Within r2SCAN meta-GGA, the (302) surface of Mn2Fe2PS3 in Amm2 is found to have a surface energy of 0.65 J/m².
Within G0W0 from r2SCAN, Pb2ZrTiO6 in P4mm is found to have an electrons' onset of fast impact ionisation by G0W0 of 7.6 eV, a computed band gap by G0W0, as the ionisation rates use it of 3.77 eV, a holes' onset of fast impact ionisation by G0W0 of 6.3 eV and a lifetime of electrons 15 eV above the conduction bottom by G0W0 of 0.74 fs.